Calculated properties

[r2SCAN+rVV10] substrate-free Hf0.5Zr0.5O2 film with a thickness of 8 cation layers, cut parallel to the (101) plane of the polar Pca21 crystal, polar axis c, Hf and Zr in alternate planes, with 1 × (3 O replaced by 2 N) on each face per 37 Å² cell, faces named by its polarization as cut (remark: not checked against measurements; the film left that phase as it relaxed, and what it became depends on the search): interplanar spacing of cation planes 7 and 8, indexed from the surface the polarization points toward = 1.480 Å
[r2SCAN+rVV10] freestanding (0001)-oriented film of wurtzite ZnO (P63mc, 10 cation layers thick), (2×2) surface cell of 36 Å², F⁻ added to the positive face and H⁺ to the negative face, 2 of each (remark: not checked against measurements): interplanar spacing of cation planes 7 and 8, indexed from the surface the polarization points toward = 2.608 Å, interplanar spacing of cation planes 8 and 9, indexed from the surface the polarization points toward = 2.608 Å, interplanar spacing of cation planes 9 and 10, indexed from the surface the polarization points toward = 2.615 Å